DFT results

1. wurtzite GaN, Mn-H pair (Mn_Ga–H_i), charge 0, spin 5/2, about C3v symmetry, nucleus: H with 1 N at 1.01 Å and 1 Mn at 1.90 Å, part of the defect, 1.9 Å from the atom with the most spin: DD-PBE0 on HSE06 geometries isotropic component of the ¹H hyperfine tensor -5.22 MHz, electron–nuclear dipolar coupling A_dip of ¹H (A∥ = A_iso + 2A_dip) 12.7 MHz, net spin within the atom's Voronoi cell 0.119 electrons